Calculated properties

Crystal, Case, Method, Reacting Mo-Cl distance at the transition state [Å], Reacting Mo-Ti distance at the transition state [Å], Reacting Cl-Ti distance at the transition state [Å]
pristine TiN(100), "reaction MoO2Cl2 → MoO2Cl* + Cl* at a full inhibitor layer of 1,3-dimethylimidazol-2-ylidene (bound by IMe → C5H7N2* + ½ H2; 3.4 per nm²), less one molecule per cell,, 1.78 nm² periodic slab model", r2SCAN+rVV10, 3.54, 3.10, 2.65